Calculated properties

diamond cubic Si (Fd-3m), Co on Si's site, charge 0, spin 1/2, about C3v symmetry, nucleus: Co with 4 Si at 2.31 to 2.33 Å, part of the defect and with the most spin by PBEsol on HSE06 geometries (remark: not checked against measurements; not fully relaxed; another electronic state than HSE06's; may be spin-contaminated) → ⁵⁹Co nuclear quadrupole coupling constant -63.1 MHz
4H-SiC (P6<sub>3</sub>mc), cobalt at the silicon position (Co<sub>Si</sub>), 4H polytype, charge -2, spin 3/2, on the hexagonal site of Si, about C3v symmetry, nucleus: Co with 4 C at 2.02 to 2.03 Å, part of the defect and with the most spin by DFT-HSE06 (remark: not checked against measurements) → ⁵⁹Co nuclear quadrupole coupling constant -0.38 MHz
wurtzite GaN (P63mc), Co on Ga's site, charge -1, spin 3/2, about C3v symmetry, nucleus: Co with 4 N at 2.02 to 2.03 Å, part of the defect and with the most spin by PBEsol on HSE06 geometries (remark: not checked against measurements) → ⁵⁹Co nuclear quadrupole coupling constant -5.05 MHz